{"formula": "Hf_Co in CoSi2(110) (Co/Si-terminated, site depth 3.8 Å)", "case": "Hf shifts off the site during geometry optimization", "xc": "RPBE on rescaled rev-vdW-DF2 geometries", "remark": "the same calculation in rev-vdW-DF2 missed its lab check on pure metals", "Hf-on-Co substitutional formation energy E_form with chemical potentials from the elemental solids (Co ferromagnetic) [eV]": 2.19}